Simulation summary

formula  space group  functional  result
monoclinic Sb3Te2Se2  C2/m  r2SCAN+rVV10  interband ε2 at 3 eV 19; interband ε2 at 5 eV 3.0
orthorhombic ReSm2C2  Pnma  DFT (r2SCAN)  Sm 5d PDOS at EF (states/eV/Sm atom) 0.44; Re 5d PDOS at EF (states/eV/Re atom) 0.47; C 2p PDOS at EF (states/eV/C atom) 0.13
orthorhombic VTiCsF6  Imma  r2SCAN+U  zz component of the Cs electric-field-gradient tensor in its principal axis system -1.79 ×10²¹ V/m²; quadrupole asymmetry parameter for cesium 0.60; magnitude of CQ(Cs) 0.148 MHz; highest Cs NQR frequency 0.031 MHz; zz component of the Ti electric-field-gradient tensor in its principal axis system -6.58 ×10²¹ V/m²; quadrupole asymmetry parameter for titanium 0.99
monoclinic NbFe2S3  P21/m  r2SCAN+rVV10  B/G 1.62; longitudinal speed of sound 3.79 km/s; transverse sound velocity 2.20 km/s; Debye velocity 2.45 km/s; ΘD 276 K; minimum phonon thermal conductivity 0.66 W m⁻¹ K⁻¹